Computed values

Formula, Symmetry, System, Functional, Remark, Result
amorphous SiO2 with 4.1 OH per nm², -, "reaction [C4H11O2Si]* + Mo(CO)6 → [C4H11O2Si]Mo(CO)5* + CO at a full inhibitor layer of butyltrihydroxysilane (bound by Si(nBu)(OH)3 + H* → SiC4H11O2* + H2O; 2.8 per nm²), 1.45 nm² cell", HSE06-D3(BJ)//r2SCAN+rVV10, not checked against measurements; one patch of a glass that a learned potential made; the slab has a lower form, "reaction energy to the adsorbed products, relative to the separated reactants 0.38 eV"
unsupported (001) nanosheet comprising 6 cationic layers of m-HfO2 (P21/c), -, surface loading of 1 NH3 for every 26 Å² of each face, r2SCAN+rVV10, not checked against measurements; sensitive to the arrangement of H, "d_1,2 (cation layers numbered from the higher-E_vac surface) 2.599 Å; d_2,3 (cation layers numbered from the higher-E_vac surface) 2.595 Å; d_3,4 (cation layers numbered from the higher-E_vac surface) 2.595 Å; d_4,5 (cation layers numbered from the higher-E_vac surface) 2.594 Å; d_5,6 (cation layers numbered from the higher-E_vac surface) 2.576 Å"
gas-phase reaction Al(CH3CH(CH3)O)(CH3)2 + cyclo[OSiH2OSiH2OSiH2] → Al(OSiH2OSiH2OSiH2OCH(CH3)2)(CH3)2, -, second reactant: a molecular model of a siloxane ring of three Si; surface modeled: silica, PW6B95-D3(BJ)//ωB97X-D3(BJ), not checked against measurements, singlet TS enthalpy at 298 K with respect to the isolated reactants (step 2 of 2) -89.2 kJ/mol
CH2CHCH2 on the Co/Si-terminated CoSi(100) surface at an initial Si adatom coverage of 12.8 nm⁻², -, cell cross-section 1.17 nm^2, rev-vdW-DF2, the surface itself rearranges, shortest C–Si bond length between adsorbate and surface 1.91 Å; carbon–hydrogen bond length in the adsorbate 1.10 Å; longest C-C bond length in the adsorbate 1.56 Å
wurtzite GaN with La on 8.33% of the cation sites, -, "(0001) film at -2% biaxial strain, one quasi-random Ga44La4N48 cell, uniform polarization reversal through the layered hexagonal structure", HSE06 on r2SCAN+rVV10 geometries, -, calculated bandgap (at the transition state) 2.27 eV
bixbyite In2O3, "Ia-3, No. 206", "N_{O}–N_{O} complex, charge +1, spin 1/2, about C2 symmetry, nucleus: O with 4 In at 2.11 to 2.24 Å, 2.92 Å from the atom with the most spin, mean of 2 alike", PBEsol on HSE06 geometries, -, e²qQ/h for ¹⁷O 0.98 MHz; net unpaired spin inside the atomic Voronoi polyhedron 0.008 electrons
amorphous InGaZnO4 (a-InGaZnO4), -, "Zn atom (bonded to 4 O; 2.19 Å from the defect) at an O vacancy (charge 0; the missing O was bonded to 1 In and 3 Zn; nearest metals In at 1.6 Å, Zn at 1.8 Å, Zn at 2.2 Å, Zn at 2.6 Å and In at 3.2 Å)", DFT-r2SCAN, not checked against measurements; a learned potential made the glass; with the core hole its sign may differ, "Zn 1s binding energy shift in the initial-state approximation, relative to the Zn mean in the pristine film 0.29 eV; initial-state chemical shift of the Zn 1s XPS binding energy from the same atom's defect-free value 0.81 eV"
the reaction Al(CH3)3I* + TaI4* → Al(CH3)2I* + Ta(CH3)I4* on Al-terminated Al3Ta(110), -, -, r2SCAN+rVV10//rev-vdW-DF2, "the same calculation in rev-vdW-DF2 missed its lab check; only an estimate, as no saddle converged; further bonds break past the saddle", energy barrier measured from the isolated adsorbed reactants 1.25 eV
beta-Si3N4, -, "Si_{i} defect, spin magnetic moments of 1 and 0 μB in charge states -3 and -4, respectively, metastable in charge state -4", DD-r2SCAN, an unsure charge correction, ε(3−/4−) − Ev 6.26 eV; Ec − ε(3−/4−) 0.69 eV
clean TiN(100) surface, -, "reaction Et2S → C2H5S* + C2H5* (Et2S = diethyl sulfide), simulation cell cross-section 1.16 nm²", r2SCAN+rVV10, -, dTS(C–S) of the bond cleaved in the reaction 2.55 Å; minimum possible magnitude of the transition state's imaginary frequency 266 cm⁻¹; ΔE_ZPE of the transition state with respect to the isolated reactants -0.12 eV
Cu, Fm-3m, "in biaxial tension in (110), equal strains in the plane, free along its normal", DFT-PBEsol, not checked against measurements; in r2SCAN an instability sets in before the peak, theoretical strength σth under biaxial loading (first maximum of true stress vs. strain) 25.9 GPa; in-plane equibiaxial strain ΔL/L0 at the stress peak 20 %
"one Co atom on free-standing monolayer h-BN with a single B vacancy, at 4% biaxial tension", -, -, rev-vdW-DF2 on r2SCAN+rVV10 geometries, the same calculation in r2SCAN+rVV10 missed its lab check, "Eb at the lowest-energy site, relative to the free atom (positive = bound) 8.65 eV; energy at the global minimum site vs. adatom on the pristine sheet -7.94 eV"
dissociative electron attachment to gas-phase RhH(PF3) producing RhH⁻ and PF3, -, -, CCSD(T)//ωB97X-D3(BJ), not checked against measurements; spin-contaminated, "Eth (thermochemical, 0 K) 1.30 eV"
MoF6 adsorbed on Ir(111)-(2×2)-O with 0.25 ML O in fcc hollows, -, "intact molecule, surface coverage 0.98 nm^-2", rev-vdW-DF2, "partly dissociated, with a bond stretched by over 18%; a bond of the surface opens", shortest bond from adsorbate Mo to surface O 1.78 Å
the reaction Ru(C2H5)Cp(CO)2(g) + 16 N2O(g) → Ru(s) + 9 CO2(g) + 5 H2(g) + 16 N2(g), -, -, ωB97M(2) with measured sublimation enthalpies, the same calculation in ωB97M-V missed its lab check, reaction enthalpy at 298 K -47.65 eV
"gallium zinc oxide (amorphous, 5 Ga per 1 Zn)", -, "O atom (bonded to 3 Ga at 1.84 to 1.94 Å) (the highest in coupling of 3 such), quenched sample no. 1, free of defects", LAK on r2SCAN geometries, such values missed their lab check; a learned potential made the glass, ¹⁷O quadrupole coupling constant (C_Q) 6.34 MHz